Calculated properties

Crystal & Space group & Method & Width of hyperbolic range [eV] & Mean interband ε2 from 800 to 2500 nm \\
\hline
monoclinic Ca3Ag4Al2 & C2/m & DFT-r2SCAN & 0.00 & 42 \\
hexagonal NiCu & P63/mmc & DFT-r2SCAN & 0.00 & 41 \\
orthorhombic Ca2Cu3Ga5 & Ibam & DFT-r2SCAN & 0.00 & 32 \\
trigonal YPd3Cu8 & P3m1 & DFT-r2SCAN & 0.00 & 43 \\
tetragonal ordered Hf0.25Zr0.75Rh & P4/mmm & DFT-r2SCAN & 0.00 & 21 \\
Pt3Ga4 & C2/m & DFT-r2SCAN & 0.00 & 36 \\
orthorhombic CaNi2Si & Pmmn & DFT-r2SCAN & 0.40 & 19 \\
La3MgO & Pmmm & r2SCAN+rVV10 & 0.00 & 35 \\
tetragonal Cu2Au2Sn & P4/mbm & DFT-r2SCAN & 0.00 & 60 \\
La2Cu7In3 & P2/m & DFT-r2SCAN & 0.00 & 40 \\
monoclinic LaCuAu2 & C2/c & DFT-r2SCAN & 0.00 & 30 \\
monoclinic Ni8Al2Sn & C2/m & DFT-r2SCAN & 0.00 & 42 \\
ScAg8In2 & C2/m & DFT-r2SCAN & 0.00 & 54 \\
hexagonal Mn2AuC & P63/mmc & DFT-r2SCAN & 0.00 & 56 \\
ScRh3 & P63/mmc & DFT-r2SCAN & 0.00 & 51 \\
monoclinic BaMg3Al2 & C2/m & DFT-r2SCAN & 0.00 & 31 \\
MgGa4Al3 & Pmma & DFT-r2SCAN & 0.00 & 112 \\
Y3P2S & Immm & DFT-r2SCAN & 0.00 & 0.72 \\
CaSc2Au4Al & R-3m & DFT-r2SCAN & 0.00 & 45 \\
Sr2ZnAl2 & Immm & DFT-r2SCAN & 0.00 & 26 \\
Y4BiSe2 & Cmcm & r2SCAN+rVV10 & 0.00 & 29 \\
monoclinic Ag3Zn3Ga2 & C2/m & DFT-r2SCAN & 0.00 & 53 \\
orthorhombic LaGeSi & Immm & DFT-r2SCAN & 0.00 & 34 \\
W3Rh3Pt2 & Pmmm & DFT-r2SCAN & 0.00 & 76 \\
Sr2Ag3GaAl4 & P-4m2 & DFT-r2SCAN & 0.00 & 32 \\
trigonal CaAlSi2 & P-3m1 & DFT-r2SCAN & 0.21 & 6.3 \\
monoclinic Zr3CoNi & C2/m & DFT-r2SCAN & 0.00 & 59 \\
monoclinic Ca2RhCu & P21/m & DFT-r2SCAN & 0.00 & 29 \\
Y3S4 & Cmmm & DFT-r2SCAN & 0.28 & 0.17 \\
BaPdAgAu & R3m & DFT-r2SCAN & 0.00 & 16 \\
NbNi15Ge4 & P4/mmm & DFT-r2SCAN & 0.00 & 56 \\
orthorhombic Y2ZrIr2 & Immm & DFT-r2SCAN & 0.00 & 39 \\